Computed values

compound  symmetry  theory  theoretical bandgap [eV]
Ca3YLu2Co6  Cmmm, #65  vdW-DF-cx  0.00